Simulation summary

Calculations on H on O's site in a stack of monoclinic HfO2(001) between Ti3AlC(001) electrodes (1.6 Å from the electrode's outer plane at interface 1, at a site bonded to 2 Hf + 1 Ti, 7.5×10¹³ per cm²) with LAK (remark: one site in one model) yield a number of Bader electrons that the electrode gains from the defect of -0.15 and a Bader charge of the H atom of -0.81 e.

Calculations on an ordered monolayer of the amine C10H6F17N (R-NH2 → RNH2*, R = 1H,1H,2H,2H-perfluorodecyl) on bare Cu2O(111) surface (1.61 molecules/nm², 1 per cell) with optB88-vdW on rev-vdW-DF2 geometries (remark: this kind of calculation missed its lab check; such changes were mostly too negative; a non-stoichiometric surface may be more stable; includes a rearrangement of the surface; the reference surface relaxed to a lower form) yield a change in work function on coating (the step in the vacuum level, with no band bending) of -0.97 eV.